Cd3Hg3Zn2Se8 in Cmm2, +0.8% biaxial strain in the (001) plane by Stillinger-Weber (force field) => energy relative to the unstrained cell 0.857 meV/atom, mean in-plane stress, positive in tension 0.649 GPa
sphalerite (zinc sulfide), ε_biax = -1% in the (111) plane by DFT-PBEsol => energy relative to the unstrained cell 2.046 meV/atom, mean in-plane stress, positive in tension -1.642 GPa
indium nitride, ε_biax = +0.75% in the (101̄0) plane by DFT-PBE => energy relative to the unstrained cell 1.019 meV/atom, mean in-plane stress, positive in tension 1.550 GPa
hexagonal In₂GaAlO₆ in No. 187, -1.5% uniaxial strain parallel to [112̄0] by MACE-MPA-0 (machine-learned potential) => energy relative to the unstrained cell 1.428 meV/atom, uniaxial stress, positive in tension -2.646 GPa